First-principles data

Formula  Case  Functional  Remark  Electron affinity [eV]
HfZrP2Cl2  two-dimensional crystal  MS2  doubtful  4.60
In2SeS  sheet, +1.5% biaxial strain in its plane  RPBE  doubtful  4.40
YSnSbTe4  two-dimensional crystal  revTPSS  doubtful  5.32
titanium disulfide  two-dimensional crystal  PBE  -  5.71
Ge5SiP6  sheet  PBE  -  3.96
BP  sheet  r2SCAN+D3(BJ)  -  4.15
BiSbSe3  two-dimensional crystal, -2% biaxial strain in its plane  PBE  -  4.75
BiSbSe2Te  two-dimensional crystal  LAK  -  4.60
boron nitride  two-dimensional crystal  PBE0@PBE  -  0.68
SnGeS2  two-dimensional crystal, +1.5% uniaxial strain in its plane, at right angles to a shortest lattice vector  LDA  -  4.18
In3Se2S  two-dimensional crystal  r2SCAN  doubtful  4.36
AlBi2SbTe6  two-dimensional crystal  HSE03  doubtful  4.09
HfSSe  two-dimensional crystal, -0.5% biaxial strain in its plane  PBEsol  -  5.05
ScSbSe2Te  two-dimensional crystal  PW91  doubtful  4.18
SnSe  sheet, on the lattice of GeSe  HSE06@PBE  -  2.98
PbBr2  sheet  r2SCAN  -  4.11